## triclinic C8H14O4 (space group P1), (010) plane strained biaxially by +0.5%
r2SCAN0 results
calculated electronic band gap: 7.88 eV

## monoclinic ScGe2 (space group C2/m)
DFT (PBEsol) results
calculated electronic band gap: 0.00 eV
experiment: ScGe2 (ZrSi2 type): band gap 0 eV (a metal, no gap)